DFT results

gaseous SiF(OMe)2 (name: fluorodimethoxosilicon) was studied in ωB97M-V without VV10//ωB97X-D3(BJ) (remark: not checked against measurements), where its mean static electronic polarisability equals 9.21 Å³.
Within PBEsol (partly with r2SCAN force constants) + T-matrix and Boltzmann transport, a Ni atom occupying an Al lattice site in alpha-aluminium oxide [No. 167] (defects of charge +1 at 1×10²⁰ cm⁻³, no scattering by free electrons or holes, mean over crystal directions) (remark: the same calculation in r2SCAN missed its lab check on dopants that give free carriers; the defect's scattering is probably a little low) is found to have a phonon thermal conductivity at 200 K of 59.9 W m-1 K-1, a phonon thermal conductivity at 400 K of 23.5 W m-1 K-1 and a phonon thermal conductivity at 600 K of 15.2 W m-1 K-1.
The etch step (*C)SiH3 + H(g) → *C• + SiH4(g) (H• breaking the last Si-C back bond, from the Si side; once the site has reacted with 2 H2) on H/4H-SiC(0001) at a coverage of one H on every surface Si site (lateral cell size: 0.98 nm²) was studied in rev-vdW-DF2//r2SCAN+rVV10 (remark: not checked against measurements; on the hexagonally stacked one of this polytype's two terraces), where its ΔE_ads prior to reaction (< 0 when bound) equals -0.08 eV.
regular O site near the interface between amorphous InGa₃Zn₂O₈ and amorphous Al₂O₃ on top of it (3.1 Å into the amorphous Al2O3 from interface 2, total charge +1, reaction: O-H → H on another O, sought towards the channel's middle) was studied in HISS (remark: one path at one site in one model; not checked against measurements), where its energy barrier from the initial state to the transition state equals 0.30 eV, its activation energy of the reverse reaction equals 0.35 eV and its reaction energy equals -0.05 eV.
Within r2SCAN+SOC, LiAg₂Al [No. 225] (cell and coordinates from the r²SCAN meta-GGA) is found to have a ρλ at constant λ of 8.80 ×10⁻¹⁶ Ω m².
The reaction Si-O + H2O → Si-OH + H-O of one molecule with one Si-O bond in amorphous-phase La₂Si₂O₇ (one reaction site chosen for a low transition state: 1.61 Å bond, attacked Si 4-fold coordinated by O, leaving O linked to 1 Si and 2 La, making angles of 115° and 144° with the bond) was studied in rev-vdW-DF2 on r2SCAN+rVV10 geometries (remark: barely checked against measurements; a learned potential made the glass; other bonds change too; probably about 0.2 eV too low, to judge by coupled cluster on molecules; the search is unsure in glasses with a metal; the highest of 2 saddles; the attacked bond doesn't fully break), where its barrier height ΔE‡ relative to the infinitely separated molecule and glass equals 0.14 eV.
Within r2SCAN + Boltzmann transport, Al-terminated CsCl-type NiAl(111) roughened by 0.5 monolayer of its own atoms on random lattice sites (mean of 2 samples, 128 Å² surface cell) (remark: this method missed its lab check on pure metals) is found to have a degree of diffuse electron scattering, 1 - p (0 when purely specular) of 0.795 and a thickness-normalised excess resistivity Δρ·d for one surface of a thick film of 12.54 μΩ cm nm.
polar orthorhombic Hf₀.₅Zr₀.₅O₂ (space group Pca2₁) ((111) thin film under -3% biaxial strain, one quasirandom Hf₁₆Zr₁₆O₆₄ supercell) was studied in r2SCAN meta-GGA (remark: not checked against measurements), where its tr(ε^S)/3 (static, relative) equals 22.2, its κ along the surface normal of the film (static, fixed strain) equals 24.1, its average high-frequency dielectric constant ε∞ equals 4.89, its static dielectric tensor component ε11 at fixed strain, with 1 along the long axis a equals 19.1, its low-frequency dielectric constant along [010], clamped cell equals 23.4 and its polar-axis (c) static dielectric constant, strain-clamped equals 24.2.
A free-standing 1.16 nm thick (100) film of Ta [Im-3m] (7 atomic layers) was studied in RPBE on rescaled r2SCAN geometries (remark: not checked against measurements), where its excess energy with respect to bulk at 0 K equals 0.469 eV/atom and its surface excess energy based on nominal area at 0 K equals 2.36 J m-2.
Within DD-RSH-CAM, a Ni atom occupying a Ga lattice site in corundum-type gallia (remark: this method missed its lab check on levels) is found to have a zero-phonon line (ZPL) for electron capture at q = 0 of 3.64 eV, a structural relaxation energy after a defect of charge 0 captures an electron of 1.00 eV, a mean phonon energy of the q → q − 1 electron-capture transition with q = 0 of 78 meV, a lower limit on the Huang–Rhys factor for electron capture by a center of charge 0 of 13.0, a classical barrier height Eb for radiationless electron capture at defect charge 0 of 1.73 eV and a luminescence band maximum for radiative capture of an electron by the defect with charge 0 of 2.64 eV.
Interstitial Ti in In₃AlAs₄ [No. 215] (chemically ordered alloy) was studied in r2SCAN+rVV10 (remark: the spin is unsure; a lower state may be missing), where its on-site magnetic moment of Ti in the +1 charge state, integrated over the PAW sphere equals 1.88 μB.
the gas-phase reaction HfCpCl3 + cyclo[OSiH2OSiH2] → Hf(OSiH2OSiH2Cl)CpCl2 (second reactant: a molecular model of a siloxane ring of two Si; surface modeled: silica) was studied in ωB97M-V//ωB97X-D3(BJ) (remark: not checked against measurements), where its enthalpy barrier at 298 K with respect to the free reactants on the singlet potential energy surface equals -41.5 kJ/mol.